With r²SCAN, we obtain for the Si_Sn defect in inverse spinel SnZn2O4 [P4122] (remark: this charge state isn't settled) a silicon Bader net charge at a total defect charge of +2 of 3.31 e.

Calculations on a top Si atom (originally bonded to 3 N and 1 F) carrying 1 Me2amd (the surface has 1 F fewer; Me2amd = N,N'-dimethylacetamidinate) on F/NH-terminated β-Si3N4(0001) (6.0 F/nm², 6.0 NH/nm²) (1.50 nm² supercell) with r²SCAN+rVV10 yield a Bader charge of the Si atom of 3.21 e, a total Bader charge on the ligands of -0.74 e, an outward shift of the Si atom of 0.10 Å, a shortest bond length between the Si atom and the surface of 1.70 Å and a remaining surface coordination of the Si atom, ligands excluded of 3.